DFT results

## amorphous Al₂O₃ surface with an OH density of 7.2 nm⁻², MoO2Cl2 adsorbed on a full inhibitor layer of butyl(dimethylamino)dimethylsilane (bound by SiMe2(nBu)(NMe2) + H* → SiC6H15* + C2H7N; 2.7 per nm²), less one molecule per cell,, 1.11 nm² cell
transition-state theory on r2SCAN+rVV10 results
remark: not checked against measurements; one patch of a glass that a learned potential made; the reference layer relaxed to a lower form; the slab has a lower form; with estimated vibrations
activation energy of non-dissociative desorption at 400 °C (Arrhenius): 1.00 eV
log10(A_des / s⁻¹) for molecular desorption at 400 °C: 18.3
decadic logarithm of the molecular desorption rate constant in s⁻¹ at 250 °C: 8.6
decadic logarithm of the molecular desorption rate constant in s⁻¹ at 400 °C: 10.8
decadic logarithm of the molecular desorption rate constant in s⁻¹ at 550 °C: 12.2

## amorphous HfO₂ surface with an OH density of 6.7 nm⁻², bis(ethylcyclopentadienyl)ruthenium adsorbed on a full inhibitor layer of trimethoxy(propyl)silane (bound by Si(nPr)(OMe)3 + H* → SiC5H13O2* + CH4O; 2.5 per nm²), 1.19 nm² cell
transition-state theory on r2SCAN+rVV10 results
remark: not checked against measurements; one patch of a glass that a learned potential made; with estimated vibrations
activation energy of non-dissociative desorption at 250 °C (Arrhenius): 0.63 eV
log10(A_des / s⁻¹) for molecular desorption at 250 °C: 18.2
decadic logarithm of the molecular desorption rate constant in s⁻¹ at 150 °C: 10.7
decadic logarithm of the molecular desorption rate constant in s⁻¹ at 250 °C: 12.1
decadic logarithm of the molecular desorption rate constant in s⁻¹ at 350 °C: 13.1

## methylated amorphous SiO₂ with 2.8 × 10¹⁴ Si-CH₃/cm² and 1.4 × 10¹⁴ OH/cm² (SiOCH model), (ethylcyclopentadienyl)(pyrrolyl)ruthenium adsorbed on a full inhibitor layer of acetic acid (bound by AcOH + OH* → C2H3O2* + H2O; 0.7 per nm²), 1.45 nm² cell
transition-state theory on optB88-vdW//r2SCAN+rVV10 results
remark: not checked against measurements; one patch of a glass that a learned potential made; the slab may have a lower form; with estimated vibrations
activation energy of non-dissociative desorption at 250 °C (Arrhenius): 0.74 eV
decadic logarithm of the molecular desorption rate constant in s⁻¹ at 150 °C: 9.1
decadic logarithm of the molecular desorption rate constant in s⁻¹ at 250 °C: 10.8
decadic logarithm of the molecular desorption rate constant in s⁻¹ at 350 °C: 11.9

## AlN(0001) surface terminated by NH₂ on three quarters of the top Al and by NH₃ on the remaining quarter, tricarbonyl(cycloheptatriene)molybdenum adsorbed, 1.00 nm² cell
transition-state theory on optB88-vdW//r2SCAN+rVV10 results
remark: not checked against measurements; the polar slab has an unscreened field
activation energy of non-dissociative desorption at 250 °C (Arrhenius): 0.71 eV
decadic logarithm of the molecular desorption rate constant in s⁻¹ at 150 °C: 9.2
decadic logarithm of the molecular desorption rate constant in s⁻¹ at 250 °C: 10.9
decadic logarithm of the molecular desorption rate constant in s⁻¹ at 350 °C: 12.0
decadic logarithm of the molecular desorption rate constant in s⁻¹ at 450 °C: 12.7